compound & symmetry & case & functional & result \\
\hline
ZrPtSi & Pnma & +1.5% biaxial strain in the (001) plane & PBEsol & maximum first-shell Si–neighbour separation r$_{max}$ 2.854 Å; perpendicular strain ε$_{⊥}$ along the (001) normal -1.010 % \\
Si2GeSn & Pmma & +1.6% uniaxial strain along [100] & LDA & maximum first-shell Si–neighbour separation r$_{max}$ 2.420 Å; average transverse strain -0.404 % \\
IrPtGeSi & Pm & +3.6% equibiaxial strain in (001) & PBE & maximum first-shell Si–neighbour separation r$_{max}$ 2.999 Å; perpendicular strain ε$_{⊥}$ along the (001) normal -3.432 % \\
GeSi$_{2}$O$_{6}$ & C222 & under 6 GPa & PBEsol & maximum first-shell Si–neighbour separation r$_{max}$ 1.607 Å; volumetric strain -4.835 % \\
ordered Ge$_{0.375}$Si$_{0.625}$ & Cm & -1.5% equibiaxial strain in (100) & r2SCAN & maximum first-shell Si–neighbour separation r$_{max}$ 2.459 Å; perpendicular strain ε$_{⊥}$ along the (100) normal 0.860 % \\
ordered Sn$_{0.5}$Ge$_{1.5}$SiN$_{4}$ & Imm2 & +1% equibiaxial strain in (001) & PBEsol & maximum first-shell Si–neighbour separation r$_{max}$ 1.983 Å; perpendicular strain ε$_{⊥}$ along the (001) normal -0.958 % \\
Ge$_{5}$Si & Imm2 & - & r2SCAN & maximum first-shell Si–neighbour separation r$_{max}$ 2.414 Å \\
hafnium nickel silicide Hf$_{3}$Ni$_{2}$Si$_{3}$ & Cmcm & - & LDA & maximum first-shell Si–neighbour separation r$_{max}$ 2.791 Å \\
PtCoGeSi & Pm & +1.5% equibiaxial strain in (100) & PBEsol & maximum first-shell Si–neighbour separation r$_{max}$ 2.785 Å; perpendicular strain ε$_{⊥}$ along the (100) normal -1.203 % \\
ordered Sn$_{0.25}$Si$_{0.25}$Ge$_{0.5}$O$_{2}$ & P-1 & - & r2SCAN & maximum first-shell Si–neighbour separation r$_{max}$ 1.850 Å \\
ordered NiPtGe$_{0.5}$Si$_{1.5}$ & Pm & under uniaxial strain of +1.6% in the [010] direction & PBE & maximum first-shell Si–neighbour separation r$_{max}$ 2.867 Å; average transverse strain -0.612 % \\
nickel monosilicide (NiSi) & Pmmn & under uniaxial strain of +1.5% in the [010] direction & PBEsol & maximum first-shell Si–neighbour separation r$_{max}$ 2.372 Å \\